DFT results

## Au3Ag2BiIn2 [Fmmm]
PET-OMat-S (machine-learned potential) results
remark: doubtful: the cell and its end members may not have kept one structure
mixing enthalpy with respect to Pmmm Au3Ag3In2 and Pmmm Au3Bi3In2: 29.20 meV atom⁻¹